Calculated properties

| formula | symmetry | theory | valence spin splitting [meV] | valence spin splitting coefficient α [eV Å] | conduction spin splitting [meV] | conduction spin splitting coefficient α [eV Å] |
|---|---|---|---|---|---|---|
| NaNbRb2S4 | P-1 | r²SCAN with spin–orbit coupling | 0.00 | 0.00 | 0.00 | 0.00 |